Calculated properties

Crystal, Space group, System, Functional, ⟨d_NN⟩ [Å], Film thickness measured between the outermost atomic centers [Å], Closest atom–atom distance [Å]
Ir2PdNi, R-3m, "(11-20) surface, 4.0 Å film", r2SCAN meta-GGA, 2.520, 2.817, 2.400